DFT results

MoO2Cl2 adsorbed on bare ZrN(100), coverage 0.73 per nm², intact
functional: vdW-DF2
shortest O_ads–Zr_surf bond distance: 2.01 Å

O3* on m-ZrO2(001) fluorinated with 7.5 bridging F per nm², molecular adsorption, coverage 0.93 nm⁻²
functional: r²SCAN+rVV10
shortest O_ads–Zr_surf bond distance: 2.45 Å
largest change in d(O–O) from the free to the adsorbed molecule: 0.018 Å